compound; space group; case; theory; result; measured
cristobalite-like boron phosphate; -; -; DFT-HSE06; calculated E_g^dir 9.77 eV; -
tetragonal AcFe2Si2; No. 139; -; DFT-r2SCAN; mean atomic volume 18.4 Å³ per atom; -
FrFeSn2O6; Cm; -; r2SCAN+U; E_f -1.84 eV per atom; -
CoRh3C; Pm-3m; -; DFT-r2SCAN; E_f 0.22 eV per atom; -
β-selenium dioxide; No. 26; -; r2SCAN+rVV10; "shear modulus of elasticity 18 GPa; E 45 GPa"; -
EuBiSb; Cmcm; -; r2SCAN+rVV10; "crystal density 8.93 g/cm3; ΔE vs. competing phases -5 meV/atom; E_coh 3.40 eV per atom; total DOS at the Fermi energy 0.43 per eV per atom"; -
tetragonal CaAu2GaAl; No. 129; -; DFT-r2SCAN; mean atomic volume 20.1 Å³ per atom; -
monoclinic NaNi2AlO6; No. 12; -; DFT-PBEsol; mean atomic volume 11.4 Å³ per atom; -
trigonal Ba2MgB6O12; No. 164; -; DFT-r2SCAN; net spin moment 0.00 μ_B/atom; -
Ba2PtTiSe6; P-3m1; -; r2SCAN+rVV10; net spin moment 0.00 μ_B/atom; -
orthorhombic MgPt3O6; No. 65; -; DFT-HSE06; calculated E_g^dir 1.40 eV; -
monoclinic YCu5S4; No. 10; -; DFT-PBE; "crystal density 5.15 g/cm3; ΔE vs. competing phases 23 meV/atom; E_coh 4.03 eV per atom"; -
AlP; P63; no spin; DFT-r2SCAN; E_f -0.63 eV per atom; AlP (F-43m): formation enthalpy = -0.863 eV/atom (298 K)
orthorhombic BaInAlSe4; No. 40; -; r2SCAN+rVV10; E_f -1.37 eV per atom; -
KBiO2; C2/c; -; a calculation of effective masses (r2SCAN on HSE06's structure, without spin-orbit coupling); "m*_e along the lightest axis 0.51 m_e; effective electron mass m_n* in the direction of largest mass 1.56 m_e; electron DOS mass 0.77 m_e; vertical energy gap from the conduction band edge to the next band up 1.62 eV; minimum CB to CB+1 separation ΔE_min around the CBM 1.46 eV; abs(E_c↑ − E_c↓) 0.00 eV"; -
hexagonal SrFeO(BO3); No. 174; -; DFT-r2SCAN; "largest site-resolved magnetic moment 3.72 μ_B; volume magnetization μ_0M 0.00 T; energy of the lowest non-ferromagnetic order relative to the ferromagnetic state -173 meV per magnetic atom"; -
rhombohedral Cr2O3F3; No. 146; -; r2SCAN+U; "crystal density 3.91 g/cm3; ΔE vs. competing phases 103 meV/atom"; -
Na2Fe3O4N; P21; -; DFT-r2SCAN; "crystal density 3.71 g/cm3; E_coh 4.61 eV per atom"; -
trigonal BaMgBeP2; No. 156; -; diffusion Monte Carlo on cohesion (with LDA's fixed nodes, against r2SCAN); cohesive energy correction ΔE_coh from diffusion quantum Monte Carlo -0.20 eV per atom; -
hexagonal YTe (yttrium monotelluride); No. 194; -; DFT-PBE; "crystal density 6.11 g/cm3; ΔE vs. competing phases -102 meV/atom; E_coh 4.66 eV per atom; total DOS at the Fermi energy 0.42 per eV per atom"; -
orthorhombic Ca2SnO4 (calcium orthostannate); No. 55; -; DFT-PBE; calculated E_g^dir 2.77 eV; band gap = 5.05 eV
orthorhombic Na4P2S7; No. 42; -; G0W0 with the Bethe-Salpeter equation (from r2SCAN); "calculated optical band gap (G0W0-BSE) 3.70 eV; lowest direct exciton energy (G0W0+BSE) 3.70 eV; calculated binding energy of the exciton associated with the optical gap 0.71 eV"; -
rhombohedral Ce2Ir6Zn11; No. 166; -; DFT-PBE; net spin moment 0.05 μ_B/atom; -
orthorhombic NiBe2B; No. 62; -; DFT-PBE; compression modulus 183 GPa; -
monoclinic MnTeO4; No. 14; -; PBE+U; E_f -1.59 eV per atom; -
LaVO3; R-3m; -; PBE+U; crystal density 6.46 g/cm3; -
tetragonal LiCa4SnGe2; No. 140; -; DFT-r2SCAN; "crystal density 3.23 g/cm3; E_coh 3.30 eV per atom; total DOS at the Fermi energy 0.59 per eV per atom"; -
orthorhombic RbFe2S3; No. 63; -; DFT-PBE; E_f -0.78 eV per atom; -
magnetite (iron(II,III) oxide); No. 227; -; DFT-r2SCAN; "crystal density 5.27 g/cm3; ΔE vs. competing phases -31 meV/atom; E_coh 5.26 eV per atom; total DOS at the Fermi energy 0.45 per eV per atom"; density = 5.18 g/cm³ (magnetite, inverse spinel), cohesive energy = 3364 kJ/mol (standard enthalpy of atomisation at 298 K)
HfGeS; P4/nmm; -; DFT-r2SCAN; net spin moment 0.00 μ_B/atom; -
tetragonal TlAlTe2; No. 140; -; DFT-HSE06; calculated bandgap energy 1.01 eV; -
monoclinic NaCaVF5; No. 9; -; r2SCAN+U; "crystal density 3.21 g/cm3; ΔE vs. competing phases 61 meV/atom"; -